Calculated properties

Calculations on C on O's site in wolframite-type MgWO4 (P2/c) (site 4g at 0.28 0.39 0.06) with hybrid DFT (HSE06) (remark: further charges may be stable) yield a trap level Et − Ev (−1/−2) of 3.31 eV and a trap depth Ec − Et (−1/−2) of 1.54 eV.
Calculations on Li vacancy in Li4SeO5 (C2/c) (site 8f at 0.11 0.17 0.44) with hybrid DFT (HSE06) (remark: further charges may be stable) yield a trap level Et − Ev (0/−1) of 1.08 eV and a trap depth Ec − Et (0/−1) of 3.73 eV.
With r2SCAN+rVV10 with HSE06 band edges, we obtain for interstitial tellurium in Al₂CuAgTe₄ (I-4, no. 82) (remark: further charges may be stable) a trap level Et − Ev (+1/0) of 0.33 eV, a trap depth Ec − Et (+1/0) of 1.79 eV, a trap level Et − Ev (0/−2) of 1.94 eV and a trap depth Ec − Et (0/−2) of 0.19 eV.
Calculations on N on O's site next to a vacancy of Ga in InGaZnO4 (P2/m) (an ordered alloy) with DFT (r2SCAN) (remark: the host may rearrange around N_O–v_Ga(+4); N_O–v_Ga(+4) may not be converged; the host may rearrange around N_O–v_Ga(+2)) yield a trap level Et − Ev (+4/+2) of 0.10 eV.